Calculations on the reaction O-H* + Mo(cht)(CO)3 → O-Mo(CO)3(cht·H)* (Mo(cht)(CO)3 = tricarbonyl(cycloheptatriene)molybdenum) at a full inhibitor layer of bis(dimethylamino)dimethylsilane (bound by SiMe2(NMe2)2 + H* → SiC4H12N* + C2H7N; 2.1 per nm²), less one molecule per cell, on amorphous SiO2 with 4.1 OH per nm² (1.45 nm² cell, gas at 10 Pa) with transition-state theory on r2SCAN+rVV10 (remark: not checked against measurements; a lower path may exist; one patch of a glass that a learned potential made; the reference layer relaxed to a lower form; the slab has a lower form; with estimated vibrations) yield an Arrhenius parameter E_a for the rate constant from the adsorbed state at 250 °C of 1.51 eV, a log₁₀ of the Arrhenius prefactor for the surface reaction starting from the adsorbed state, in s⁻¹, at 250 °C of 12.6, a common logarithm of the forward reaction rate coefficient (per second, from the adsorbed state) at 250 °C of -1.9, a log10 of the back-reaction rate constant in s⁻¹ at 250 °C of 4.2 and a log10 of the forward rate per site in s⁻¹ at 250 °C, ignoring the reverse reaction of -9.1.
Calculations on the reaction [C4H10O3P]* + Ru(tmm)(CO)3 → [C4H10O3P]Ru(tmm)(CO)2* + CO (Ru(tmm)(CO)3 = tricarbonyl(trimethylenemethane)ruthenium) at a full inhibitor layer of butylphosphonic acid (bound by BuPO3H2 + OH* → PC4H10O3* + H2O; 5.4 per nm²), less one molecule per cell, on amorphous Al2O3 with 7.2 OH per nm² (1.11 nm² cell, gas at 10 Pa) with transition-state theory on ωB97M-V//r2SCAN+rVV10 (remark: not checked against measurements; one patch of a glass that a learned potential made; the reference layer relaxed to a lower form; the slab has a lower form; with estimated vibrations) yield an Arrhenius parameter E_a for the rate constant from the adsorbed state at 250 °C of 1.47 eV, a common logarithm of the forward reaction rate coefficient (per second, from the adsorbed state) at 250 °C of -2.2, a log10 of the back-reaction rate constant in s⁻¹ at 250 °C of 9.7, an E_a,des of the gaseous product at 250 °C (Arrhenius) of 0.30 eV, a log10 k_des (k_des in s⁻¹) for the gaseous product at 250 °C of 12.2 and a log10 of the reaction probability per surface collision at 250 °C of -14.6.
With transition-state theory on HSE06-D3(BJ)//r2SCAN+rVV10, we obtain for the reaction Co(CO)3(NO) → Co(CO)2(NO)* + CO on amorphous Si3N4 with 4.3 NH2 and 4.3 NH per nm² (1.16 nm² cell, gas at 10 Pa) (remark: r2SCAN+rVV10 missed its lab check on sticking probabilities; its edge-sharing tetrahedra may be unusually reactive; its electronic state is in doubt; one patch of a glass that a learned potential made; the adsorbed and transition states count from slightly different forms of the surface; the slab has a lower form) an Arrhenius parameter E_a for the rate constant from the adsorbed state at 250 °C of 0.97 eV and a common logarithm of the forward reaction rate coefficient (per second, from the adsorbed state) at 250 °C of 3.5.
With transition-state theory on rev-vdW-DF2//r2SCAN+rVV10, we obtain for the reaction HfCl4 → HfCl3* + Cl* at a full inhibitor layer of thiophene (bound by thiophene → C4H4S*; 2.7 per nm²), less one molecule per cell, on pristine W(110) (lateral cell area 1.48 nm², under 10 Pa of gas) (remark: not checked against measurements; an unconfirmed saddle; with estimated vibrations) an Arrhenius parameter E_a for the rate constant from the adsorbed state at 250 °C of 0.75 eV, a common logarithm of the forward reaction rate coefficient (per second, from the adsorbed state) at 250 °C of 5.9, a log10 of the back-reaction rate constant in s⁻¹ at 250 °C of 9.9 and a log10 of the forward rate per site in s⁻¹ at 250 °C, ignoring the reverse reaction of 4.1.